Compound, System, Method, Result
gaseous Pt(CO)2(py), name: dicarbonyl(pyridine)platinum, ωB97M-V//ωB97X-D3(BJ), C 2p share of the extra electron's orbital in the fragmented anion 64 %; O 2p share of the extra electron's orbital in the fragmented anion 23 %; share of the extra electron's orbital in the fragmented anion that lies outside the free atoms' occupied shells 12 %; root-mean-square radius of the extra electron's orbital in the fragmented anion 2.4 Å
gaseous W(CO)5(NH3), name: amminepentacarbonyltungsten, ωB97M-V//ωB97X-D3(BJ), C 2p share of the extra electron's orbital in the fragmented anion 46 %; O 2p share of the extra electron's orbital in the fragmented anion 20 %; W 5d share of the extra electron's orbital in the fragmented anion 18 %; share of the extra electron's orbital in the fragmented anion that lies outside the free atoms' occupied shells 7 %; root-mean-square radius of the extra electron's orbital in the fragmented anion 2.3 Å